First-principles data

Task: estimate the r2SCAN result for MgRhIrIn [F-43m] (remark: metallic, and in good metals electrons carry most of the heat).
Answer: Pugh's ratio B/G 1.99, P-wave velocity V$_P$ 4.96 km s⁻¹, transverse elastic wave velocity v$_t$ 2.72 km s⁻¹, Debye-averaged speed of sound 3.04 km s⁻¹, Θ$_D$ 361 K and theoretical minimum κ$_L$ 0.93 W/m-K

Task: estimate the r2SCAN result for orthorhombic Ti$_6$Rh$_5$Cu [No. 71].
Answer: occupation n_3d per Ti atom 2.8, normalized first moment of the occupied Ti 3d projected density of states about E$_F$ -2.48 eV, occupation n_4d per Rh atom 8.3, normalized first moment of the occupied Rh 4d projected density of states about E$_F$ -3.54 eV, occupation n_3d per Cu atom 9.7 and normalized first moment of the occupied Cu 3d projected density of states about E$_F$ -3.57 eV